Simulation summary

* Pt3Ga2As [Pnma], (031) surface: r²SCAN surface energy 1.06 J/m2
* VO [R-3m], (11-2) surface: r²SCAN (remark: may be polar) surface energy 1.69 J/m2
* orthorhombic CoZr₃ [Cmcm, #63], (041) surface plane, treated as non-magnetic: PBEsol surface energy 1.85 J/m2
* orthorhombic As₂K₂Ni [Cmcm, #63], (100) surface plane, treated as non-magnetic: r²SCAN surface energy 0.37 J/m2
* orthorhombic HgLiNaO₂ [Cccm, #66], (111) surface plane: r²SCAN surface energy 0.27 J/m2
* rhombohedral FeMnO₃ [R3, #146], (112̄0) surface plane: r²SCAN surface energy 1.18 J/m2
* orthorhombic HgNa₂Sn [Cmcm, #63], (100) surface plane: r²SCAN surface energy 0.31 J/m2
* cubic Co₂Fe₁₁Pd₃ [Pm3̄m, #221], (111) surface plane: r²SCAN surface energy 2.35 J/m2
* orthorhombic Cu₅In₃ [Pmm2, #25], (201) surface plane: r²SCAN surface energy 0.84 J/m2
* tetragonal Fe₃MnN₄ [I4̄2m, #121], (111) surface plane: r²SCAN surface energy 1.47 J/m2
* Sr7Sc6TiO18 [R-3], (01-12) surface: r²SCAN surface energy 1.21 J/m2
* monoclinic F₆O₁₁P₄Zr₂ [P2₁/m, #11], (001) surface plane: r2SCAN+rVV10 surface energy 0.09 J/m2